DFT results

CoFeTi$_{2}$Sb$_{2}$ (P$\bar{4}$m2, #115) by r2SCAN => ΔE$_{f}$ -0.49 eV atom⁻¹
LaSe$_{2}$F (Pm, #6) by r²SCAN+rVV10 => ΔE$_{f}$ -2.43 eV atom⁻¹